Computed values

Formula; Space group; Method; Remark; Mixing energy relative to ZrN and InN in the Fm-3m structure [meV/atom]
In2ZrN3; #71; PBE; doubtful: the cell and its end members may not have kept one structure; 180.5